Calculated properties

Ca₂TiO₄ member of the Ruddlesden-Popper homologous series, Pbca, epitaxial (001) film, biaxial strain 0%, axes a ≤ b referred to the ideal Ruddlesden-Popper cell; PBEsol on r²SCAN+rVV10 geometries (remark: not checked against measurements); average Born effective charge of O along the a axis -2.86 e; mean Born effective charge Z*_bb of O -2.86 e; site-averaged BEC of O along c -2.65 e
OSG network (SiCOH) of composition Si₂₇C₁₈O₄₅H₅₄ with 1.5 silicon atoms per CH3 group, one H2 molecule, single-cell bottleneck, ring: 13 Si + 13 O, centre to nearest atom of unperturbed glass: 1.39 Å, shortest contact: H–H 2.20 Å; r²SCAN on r²SCAN+rVV10 geometries (remark: not checked against measurements; the glass is a bond-switching model); permeation barrier (highest point on the lowest-barrier path through the glass, relative to the free gas) 0.25 eV; E_a for diffusion (highest transition state on the easiest route through the glass vs. the most stable site) 0.32 eV
hydroxylated monoclinic HfO2(001), with 7.6 bridging OH per nm², reaction O-H* + ZrCl4 → O-ZrCl3* + HCl (first ligand exchange), computational cell spanning 1.06 nm^2; transition-state theory on rev-vdW-DF2//r²SCAN+rVV10 (remark: r2SCAN+rVV10 missed its lab check on barriers; a higher saddle may lie on the way; a lower path may exist; the products lie above the transition state); log10 k for the surface reaction of the adsorbed reactant (k in s⁻¹, 100 °C) -0.7; log10 k for the surface reaction of the adsorbed reactant (k in s⁻¹, 200 °C) 2.2; log10 k for the surface reaction of the adsorbed reactant (k in s⁻¹, 300 °C) 4.1; log10 k for the surface reaction of the adsorbed reactant (k in s⁻¹, 400 °C) 5.5
alpha-SnO (P4/nmm), Sc on Sn's site; HSE (remark: a further charge may be stable; this method missed its lab check); most positive thermodynamically stable charge state 1 e; lowest stable defect charge state 0.00 e
Pb-doped m-ZrO₂ (P21/c), 9.38 cat% Pb, with 4.69% compensating O vacancies, cell and ions relaxed to zero stress, single Zr₂₉Pb₃O₆₁ SQS cell; r²SCAN+rVV10 (remark: not checked against measurements); relative energy with respect to the ferroelectric Pca2_1 phase -0.3 meV per formula unit
short-circuited Rh(111)/ZrO₂(111)/Rh(111) capacitor with the film in the ferroelectric Pca2_1 phase, t_FE = 6 cation layers, Rh (fcc) strained to the FE, abrupt interfaces, single domain, P referenced to Fm-3m fluorite; TASK on r²SCAN+rVV10 geometries (remark: the same calculation in r2SCAN+rVV10 missed its lab check; includes any change in the interface's bonding); electron barrier with polarization pointing away from the electrode minus that with it pointing toward the electrode -0.13 eV
amorphous Al₂O₃ with a surface OH density of 7.2 nm⁻², O atom (bonded to C, and to Al of the surface) of intact adsorbed acetic acid, adsorbate coverage of 0.90 per nm²; HSE06 ΔSCF on r²SCAN+rVV10 geometries (remark: not checked against measurements; one small patch, and a learned potential made the glass; the surface is metastable, as it has a lower form); chemical shift ΔE_b of the oxygen 1s binding energy relative to oxygen bonded to carbon in AcOH vapour -0.04 eV
polar o-phase (Pca21) ZrO₂ (110) film with 6 layers of metal ions and vacuum on both sides, polar axis [001], no adsorbates; HSE06 on r²SCAN+rVV10 geometries (remark: not checked against measurements; the k-mesh can miss a band edge); two-surface average ionization energy (IE) 6.54 eV; electron affinity χ (two-surface average) 1.45 eV; calculated E_g (counting any surface states) 5.09 eV
Co(0001) with 1 ML of H in fcc hollow sites, H2 adsorbed, 0.84 nm² periodic slab, gas held at 10 Pa; transition-state theory on optB88-vdW//r²SCAN+rVV10 (remark: not checked against measurements); lg θ_eq for molecular adsorption at 250 °C, with no reactions considered -6.3
α-quartz SiO₂, F-on-O substitution complexed with a P-on-Si substitution (F_O–P_Si), charge -1, spin 1/2, about C1 symmetry, nucleus: P with 3 O at 1.62 to 1.74 Å and 1 Si at 2.47 Å, part of the defect and with the most spin; HSE (remark: this charge is never the stable one); net spin within the atom's Voronoi cell 0.402 electrons; s contribution to the site's PAW-sphere spin magnetisation 0.038 electrons; l = 1 component of the spin population in the atom's PAW sphere 0.145 electrons; d-orbital spin population in the atom's PAW sphere 0.048 electrons
MgAl₂O₄ (Fd3̄m, no. 227), (100) facet, spinel structure, 16.2 Å slab, relaxed in the 1×1 cell, a corrugated cut whose sides interlock by 0.22 Å, with O outermost on both sides; r²SCAN (remark: the slab may have begun to change phase, so it may depend on the thickness; may be a surface state); energy to raise an electron from the highest filled state to the vacuum level 7.57 eV
bare β-Si3N4(0001), C atom (in CH3; bonded to 3 H, and to Si of the surface; one of 3 alike) of reacted AlMe3 (split into Al (on N) and 3 × CH3 (on Si)), coverage 0.67 per nm²; HSE06 ΔSCF on r²SCAN+rVV10 geometries (remark: its lab check passed, but had no case like this; the surface is metastable, as it has a lower form; other products may be lower); E_B(C 1s) (adsorbate-free surface E_vac = 0, calibrated to one experimental line) 289.44 eV
WF₂(NH₂)⁺ + F + 2e⁻ channel in electron ionization of gaseous WF₃(NH₂); ωB97M-V//ωB97X-D3(BJ) (remark: not checked against measurements; a ground state's spin is unsure); thermochemical threshold at 0 K 13.04 eV
InGaZnO₄ (P2/m, no. 10), H in an interstitial position complexed with an O interstitial (Hᵢ–Oᵢ), row-type Ga/Zn arrangement, net charge: +1, defect symmetry: C1; r²SCAN; H-O bond distance at the defect site 0.990 Å; d(H···O) from the defect H to the closest acceptor it faces 1.744 Å; O–O bond length at the defect 1.449 Å; net spin magnetic moment 0 μB
Ir (Fm-3m), free-standing 1.09 nm thick (110) film, 8 atomic layers, with 9.5 O atoms/nm² adsorbed in an ordered layer on the top face; PBEsol on rescaled r²SCAN geometries (remark: this method missed its lab check on elements' work functions); mean work function φ (upper and lower surfaces) 6.00 eV
elementary step Ti(NH₂)F₄* → TiF₄* + NH₂* on TiN(100) with mixed N/Ti termination; rev-vdW-DF2; length of the breaking Ti-N bond in the transition state 3.01 Å; ν_imag of the transition state (magnitude, slab frozen) 169 cm^-1; total net Bader charge of the adsorbed species in the TS geometry -1.21 e; ZPE correction to the forward barrier -0.02 eV
single missing O atom in a stack of amorphous Al₂O₃ between two W(110) electrodes, interface 1, a-Al₂O₃ side, 3.7 Å from the electrode's surface plane, site bonded to 3 Al, 8.8×10¹³ /cm²; r²SCAN (remark: one site in one model; not checked against measurements); ΔE_f at the gate-electrode Fermi level, O₂ molecules as reference 6.59 eV; reaction energy for O scavenging from this site by the electrode, interstitial incorporation in its interior (negative = exothermic) 6.89 eV
Ba-substituted polar orthorhombic HfO₂ with Ba on 3.12% of cation sites and 1.56% of the O sites vacant to compensate it, (001) thin film under +3% biaxial strain, one quasirandom Hf₃₁BaO₆₃ supercell; r²SCAN+rVV10; density 9.919 g/cc; ω_eff of the polar phonons 261 cm^-1
perovskite SrSnO3, (001) film at -2% biaxial strain, space group P21/m, pseudocubic axes a ≤ b, single domain at 0 K and fixed strain; r²SCAN+rVV10 with PBEsol's Born charges and ε∞ (remark: not checked against measurements); out-of-plane ε_r between E = −1 and +1 MV/cm 17.6; out-of-plane induced polarization at 1 MV/cm 1.47 μC/cm2; stored energy density U (E = 1 MV/cm, out of plane) 0.73 J/cm³
SiH₂Br on (010)-oriented ScSi with a mixed Sc/Si terminating layer (crystal axes chosen so that c < a < b); RPBE//rev-vdW-DF2 (remark: the same calculation in rev-vdW-DF2 missed its lab check; a bond is so stretched that an adsorbate may be little more than its pieces; some starts fell apart, so it may be short-lived); E_form (ref. SiH₄(g), HBr(g), H₂(g)) -1.92 eV
gaseous RuH4, name: ruthenium tetrahydride; ωB97M-V without VV10//ωB97X-D3(BJ); permanent electric dipole moment 2.65 D
a shorted capacitor of wurtzite GaN (0001) between CoAl(110) electrodes, 8 cation planes thick, CsCl-type CoAl strained to fit the film, abrupt single-domain model; r²SCAN+rVV10 (remark: this method missed its lab check; sensitive to spin; includes any change in the interface's bonding); electron barrier with polarization pointing away from the electrode minus that with it pointing toward the electrode -0.85 eV; n-type SBH difference between polarization states (away from minus toward the electrode, scaled to large film thickness) -0.83 eV; λ_eff of the electrode/film interface -0.027 Å
wz-Al₀.₆₇Sc₀.₃₃N with a cation-site Ga concentration of 8.33%, (0001) thin film under +1% biaxial strain, one quasirandom Al₂₈Sc₁₆Ga₄N₄₈ supercell; LDA (remark: not checked against measurements); piezoelectrically stiffened longitudinal sound velocity along the c axis 8.13 km s⁻¹
oxygen-deficient antipolar Pbca Hf₀.₅Zr₀.₅O₂ with cation fractions of 6.25% Y and 3.12% Ce compensated by vacancies at 1.56% of the oxygen positions, cell and ions relaxed to zero stress, single Zr₁₅Hf₁₄Y₂CeO₆₃ SQS cell; r²SCAN+rVV10; cell volume per cation 33.85 Å³
nitrogen ingress at the (111) face of rhodium, 1.8 N/nm², most stable site at depth ≤ 2.15 Å → most stable site at 2.15–4.3 Å depth; BEEF-vdW + harmonic transition-state theory on rescaled rev-vdW-DF2 geometries and vibrations; log₁₀(k/s⁻¹) at 200 °C -12.5; log₁₀(k/s⁻¹) at 300 °C -8.1; log₁₀(k/s⁻¹) at 400 °C -4.9
I atom transfer from adsorbed AlH(CH₃)₂I to the Al-terminated θ-CuAl₂(001) surface, leaving AlH(CH₃)₂*; r²SCAN+rVV10//rev-vdW-DF2 (remark: the same calculation in rev-vdW-DF2 missed its lab check; the top lies below the separated reactants or products); activation energy from the adsorbed reactant -0.11 eV
zinc-blende GaSb (F-43m), Al on Ga's site, neutral; r²SCAN; distance of the aluminum atom from its nominal lattice position 0.00 Å
amorphous In-Ga-Zn-O (In:Ga:Zn = 1:3:6), O atom (bonded to 1 Ga and 4 Zn; 3.95 Å from the defect) at an O vacancy holding one H (charge +1; as H on metal; the missing O was bonded to 1 Ga and 3 Zn; nearest metals Zn at 1.8 Å, Zn at 1.9 Å, Zn at 2.3 Å, Ga at 2.8 Å and Zn at 3.3 Å); r²SCAN (remark: not checked against measurements; a learned potential made the glass; without the cell's charged background, about 0.2 eV higher per unit of positive charge; with the core hole its sign may differ); ΔE_B(O 1s, initial state) with respect to the pristine-film O average -0.30 eV; initial-state O 1s core-level binding energy shift relative to the same atom in the defect-free structure 0.08 eV
an isolated pair of neutral V and Y atoms, lowest electronic state found, relative to the separate atoms; scalar-relativistic LDA (remark: not checked against measurements); V(r = 1.2 Å) 41.86 eV; V(r = 1.3 Å) 24.60 eV; V(r = 1.4 Å) 13.58 eV; V(r = 1.5 Å) 6.641 eV; V(r = 1.6 Å) 2.411 eV; V(r = 1.8 Å) -1.256 eV
the gas-phase dissociation AlH(OtBu)⁻ → AlH + OtBu⁻; ωB97M-V//ωB97X-D3(BJ) (remark: not checked against measurements); dissociation energy D_0 2.77 eV
clean Ru(0001), one impact of a neutral 5 eV H atom, normal incidence, aimed 0.1 Å from the topmost Ru atom, impact parameters 0.10 Å to top-layer Ru and 1.48 Å to Ru lying 2.0 Å below the top, slab temperature 0 K; r²SCAN molecular dynamics (remark: not checked against measurements; the error in the total energy is over a tenth of the energy lost; one trajectory, not a mean; leaves out the loss to the electrons, which may be larger); kinetic energy E_k of H after scattering from the surface 4.79 eV; percentage of initial kinetic energy retained by the reflected hydrogen 95.7 %
gaseous GeH(NH2)2⁺, singlet, cation of: diamidohydridogermanium; ωB97X-D3(BJ); ZPVE 1.654 eV; lowest harmonic vibrational frequency 222 cm^-1; largest harmonic wavenumber 3700 cm^-1